Calculated properties

Formula; Case; Functional; Remark; log K at 25 °C
conversion of [Ge(C₂H₃O₂)(OH)₅]²⁻ and C₂H₄O₂ to [Ge(C₂H₃O₂)₂(OH)₄]²⁻ and H₂O in the aqueous phase; ligand, in any protonation state: acetate; r2SCAN-D4/SMD//B3LYP-D4 with 12 explicit outer waters; not checked against measurements, and ωB97M-V/SMD's mean absolute error on binding constants is 2.5 log units; 1.3